We ran HSE06 on Cl on the O site in Dy2O3 (Ia-3) (remark: a lower state may be missing; this method missed its lab check on levels) and found that its ZPL for capture of a valence-band hole (initial charge state 0) is 4.76 eV, its Franck–Condon shift for hole capture at charge 0 is 1.09 eV, its average phonon energy for hole capture in charge state 0 is 48 meV, its Huang–Rhys factor S (lower bound, hole capture, q = 0) is 22.8, its classical activation energy for non-radiative capture of a hole by the defect with charge 0 is 3.07 eV and its emission peak energy for radiative hole capture in charge state 0 is 3.67 eV. We ran r2SCAN on Ru on the Al site in CuAu-ordered Ga0.5Al0.5As (ordered phase of the alloy) and found that its Bader charge of the Ru atom in charge state +1 is 0.14 e, its Bader charge of the Ru atom in charge state 0 is 0.12 e and its Bader charge of the Ru atom in charge state -2 is 0.05 e. We ran optB86b-vdW on r2SCAN geometries on Ag on the C site in TiC (Fm-3m) (Δμi ≤ 0 and vacancy E_f ≥ 0 as the only bounds on the rich limits, no limits from other compounds) (remark: not checked against measurements) and found that its dissolution energy of Ag from bulk Ag (Ti-rich) is 4.23 eV and its dissolution energy of Ag from bulk Ag (C-rich) is 5.09 eV. When a Ga atom (neighbours O at 1.86, 1.90 and 1.92 Å; nearest metal Zn at 2.92 Å; 1.91 Å from the defect) with the most spin in its sphere at an O vacancy (charge +1; the missing O was bonded to 1 Ga and 3 Zn; nearest metals Ga at 1.9 Å, Zn at 2.5 Å, Zn at 2.6 Å, Zn at 2.7 Å and Ga at 3.6 Å) in amorphous Ga-Zn oxide (Ga:Zn = 1:1) is calculated with HSE06 on r2SCAN geometries (remark: a learned potential made the glass; this form is never the stable one in HSE06), the l = 0 component of the spin population in the atom's PAW augmentation sphere is 0.170 electrons, the p component of the local spin magnetization in the PAW sphere is 0.121 electrons and the d-projected spin population within the atomic PAW sphere is 0.005 electrons.